DFT results

crystal; case; functional; remark; shortest bond length Ti-Si [Å]; longest bond length Ti-Si [Å]; bond length Ti-O (to the adsorbate) [Å]; bond length Ti-C (to the adsorbate) [Å]
TiSi2(001) (Strukturbericht C54, clean surface); "surface Ti atom (bonded to 8 Si, and to O and C of the adsorbate; level with the adsorbate-free surface's top heavy atom) beside reacted W(CO)6 (split into C6O5W (on Si and Ti) and O (on Si and Ti)), surface coverage 0.64 nm⁻²"; r²SCAN+rVV10; "the thin slab distorts; the surface is metastable, as it has a lower form; other products may be lower"; 2.59; 3.01; 2.32; 2.50